DFT results

Q: What does HISS give for O interstitial near the amorphous Al2O3/amorphous InGaZn4O7 interface (amorphous Al2O3 layer, 0.1 Å away from interface 1, bonded to 2 oxygen when the charge is +2, and to 2 aluminum and 3 zinc when it is -2) (remark: one site in one model; a metastable level in HSE06; the defect moves or rebonds away from this site; not converged with the cell's size; the same calculation in HSE06 missed its lab check)?
A: The 0/-1 trap level above the valence band edge of amorphous InGaZn4O7 is 2.13 eV.